Calculated properties

Pb3CdSe4 in Amm2, at 1 GPa by M08-SO => photon energy at which the absorption coefficient reaches 10 μm⁻¹ 3.519 eV, reflectance R at λ = 589 nm 29.58 %, refractive index at 589 nm 3.385, refractive index at 193 nm 1.728, optical extinction coefficient at a wavelength of 193 nm 2.979
NiN4H6O4 in C2/m, at 4 GPa by rev-vdW-DF2 => photon energy at which the absorption coefficient reaches 10 μm⁻¹ 2.350 eV, reflectance R at λ = 589 nm 19.54 %, refractive index at 589 nm 2.535, optical extinction coefficient at a wavelength of 589 nm 0.328, refractive index at 193 nm 1.526, optical extinction coefficient at a wavelength of 193 nm 0.433
ε-bismuth(III) oxide, +2% uniaxial strain along [100], other dimensions held by DFT (r2SCAN) => photon energy at which the absorption coefficient reaches 10 μm⁻¹ 3.558 eV, reflectance R at λ = 589 nm 17.30 %, refractive index at 589 nm 2.424, optical extinction coefficient at a wavelength of 589 nm 0.000, refractive index at 193 nm 2.129, optical extinction coefficient at a wavelength of 193 nm 1.492; vs experiment: unstrained Bi2O3 (monoclinic, P21/c): refractive index = 2.45 (at 589 nm, only one index listed)
Ag2Bi2ZrO4Se2 in I4/mmm, +1.5% biaxial strain in the (001) plane, other dimensions held by DFT (PBEsol) => photon energy at which the absorption coefficient reaches 10 μm⁻¹ 1.520 eV, reflectance R at λ = 589 nm 37.07 %, refractive index at 589 nm 3.879, refractive index at 193 nm 1.846, optical extinction coefficient at a wavelength of 193 nm 1.984
spinel nickel germanate, at 5 GPa by DD-r2SCANH => photon energy at which the absorption coefficient reaches 10 μm⁻¹ 4.362 eV, reflectance R at λ = 589 nm 11.60 %, refractive index at 589 nm 2.033, optical extinction coefficient at a wavelength of 589 nm 0.000, refractive index at 193 nm 2.563, optical extinction coefficient at a wavelength of 193 nm 0.361
molybdenum diselenide (MoSe2) in P-6m2, at 1.5 GPa by r2SCAN+D3(BJ) => photon energy at which the absorption coefficient reaches 10 μm⁻¹ 1.790 eV, reflectance R at λ = 589 nm 41.41 %, refractive index at 589 nm 4.510, optical extinction coefficient at a wavelength of 589 nm 0.656, refractive index at 193 nm 1.504, optical extinction coefficient at a wavelength of 193 nm 2.435; vs experiment: MoSe2 (P63/mmc) at ambient pressure: refractive index = 4.22
ScNbF8 in Amm2 by TASK => photon energy at which the absorption coefficient reaches 10 μm⁻¹ 6.425 eV, reflectance R at λ = 589 nm 5.216 %, refractive index at 589 nm 1.592, optical extinction coefficient at a wavelength of 589 nm 0.000, refractive index at 193 nm 2.006, optical extinction coefficient at a wavelength of 193 nm 0.146
Zn3HgSe2Te2 in Amm2 by sX-LDA => photon energy at which the absorption coefficient reaches 10 μm⁻¹ 2.483 eV, reflectance R at λ = 589 nm 26.38 %, refractive index at 589 nm 3.087, optical extinction coefficient at a wavelength of 589 nm 0.266, refractive index at 193 nm 1.938, optical extinction coefficient at a wavelength of 193 nm 1.989
alpha-PbO2-type tin dioxide, +2.4% uniaxial strain along [001] by TASK => photon energy at which the absorption coefficient reaches 10 μm⁻¹ 4.933 eV, reflectance R at λ = 589 nm 9.405 %, refractive index at 589 nm 1.885, optical extinction coefficient at a wavelength of 589 nm 0.000, refractive index at 193 nm 2.101, optical extinction coefficient at a wavelength of 193 nm 0.341; vs experiment: unstrained SnO2 (P42/mnm): refractive index = 1.997 (at 589 nm)
Ga5P3As2 in C2 by DFT (PBEsol) => photon energy at which the absorption coefficient reaches 10 μm⁻¹ 2.229 eV, reflectance R at λ = 589 nm 39.74 %, refractive index at 589 nm 4.388, optical extinction coefficient at a wavelength of 589 nm 0.312, refractive index at 193 nm 1.144, optical extinction coefficient at a wavelength of 193 nm 2.718
MgPbP2 in I-42d, +0.8% uniaxial strain along [001] by r2SCANh => photon energy at which the absorption coefficient reaches 10 μm⁻¹ 1.954 eV, reflectance R at λ = 589 nm 40.95 %, refractive index at 589 nm 4.338, optical extinction coefficient at a wavelength of 589 nm 0.942, refractive index at 193 nm 1.672, optical extinction coefficient at a wavelength of 193 nm 2.413
ScAl6GaN8 in P3m1 by MN15-L => photon energy at which the absorption coefficient reaches 10 μm⁻¹ 4.481 eV, reflectance R at λ = 589 nm 13.88 %, refractive index at 589 nm 2.187, optical extinction coefficient at a wavelength of 589 nm 0.000, refractive index at 193 nm 2.709, optical extinction coefficient at a wavelength of 193 nm 0.707
SbSeBr in P3m1 by OFR2 => photon energy at which the absorption coefficient reaches 10 μm⁻¹ 1.906 eV, reflectance R at λ = 589 nm 39.28 %, refractive index at 589 nm 4.212, optical extinction coefficient at a wavelength of 589 nm 0.763, refractive index at 193 nm 0.837, optical extinction coefficient at a wavelength of 193 nm 1.681
zinc-blende ZnO by hybrid DFT (HSE06) => photon energy at which the absorption coefficient reaches 10 μm⁻¹ 2.565 eV, reflectance R at λ = 589 nm 14.94 %, refractive index at 589 nm 2.260, optical extinction coefficient at a wavelength of 589 nm 0.000, refractive index at 193 nm 1.920, optical extinction coefficient at a wavelength of 193 nm 0.413; vs experiment: ZnO (wurtzite, P63mc): refractive index = 2 (300 K)
SrLa2PbO6 in R-3 by DFT (PBEsol) => photon energy at which the absorption coefficient reaches 10 μm⁻¹ 3.032 eV, reflectance R at λ = 589 nm 16.29 %, refractive index at 589 nm 2.353, optical extinction coefficient at a wavelength of 589 nm 0.000, refractive index at 193 nm 1.861, optical extinction coefficient at a wavelength of 193 nm 1.537
Li2HgSiSSe3 in Cm by DFT (r2SCAN) => photon energy at which the absorption coefficient reaches 10 μm⁻¹ 2.428 eV, reflectance R at λ = 589 nm 24.94 %, refractive index at 589 nm 2.979, optical extinction coefficient at a wavelength of 589 nm 0.204, refractive index at 193 nm 2.168, optical extinction coefficient at a wavelength of 193 nm 1.236